Computed values

Q: What does DFT-PBEsol give for Si (space group Pm-3m) (at 10 GPa)?
A: The density of electronic states g(E) within roughly 0.2 eV on either side of the Fermi level is 0.396 states/eV per atom and the average v$_{F}$ is 13.39 10⁵ m/s.

Task: estimate the DFT-PBEsol result for HfTa2Nb2C5 (space group R-3m).
Answer: density of electronic states g(E) within roughly 0.2 eV on either side of the Fermi level 0.276 states/eV per atom